{"formula": "Li2ICl", "sg": "P4/mmm", "xc": "PBE", "remark": "doubtful: it includes the strain energy of another functional's geometry", "mixing energy relative to LiCl and LiI in the Fm-3m structure [meV atom⁻¹]": 77.45}